Computed values

Within r2SCAN molecular dynamics, the recoil ejection of Mg from the surface of bare MgO(100) modified by 2:1 F-for-O replacement (5.7/nm²) (Mg launched straight out along the surface normal, E_recoil = 13.92 eV, 3×Mg-O + 2×Mg-F bonds, 2.27 Å under the highest atom, A = 1.41 nm², T = 0 K, one run) is found to have a greatest force pulling the Mg back of 5.44 eV/Å, a rise of the Mg at the greatest force of 1.61 Å, an angle of its flight from the normal (as the Mg comes clear) of 24 degrees, a kinetic energy of its lateral motion (as the Mg comes clear) of 0.16 eV, a kinetic energy of the slab (as the Mg comes clear) of 1.15 eV and a largest displacement in the slab (as the Mg comes clear) of 0.66 Å.